## Ta3In (Cmmm)
PBEsol results
calculated energy band gap: 0.0 eV

## KRb3Cl4F4 (Amm2), +5.4% shear strain between [001] and [100]
HSE06 results
calculated energy band gap: 4.7 eV

## KH4WNS4 (No. 82)
evGW0@r²SCAN results
calculated energy band gap: 4.2 eV

## Ag2WS4 (I-42m), +2% uniaxial strain along [100]
GLLB-SC results
calculated energy band gap: 2.0 eV